With B3LYP-D4/C-PCM with 12 explicit outer waters, we obtain for the monoanion [GaCl₃(OH)]⁻ in water solution (singlet tetrahedral complex) a mean bond length ⟨Ga–Cl⟩ of 2.229 Å, a d_avg(Ga–OH) of 1.835 Å, a number of hydrogen bonds donated to outer-sphere water molecules of 1 and a number of H-bonds accepted by the solute from the outer waters of 5.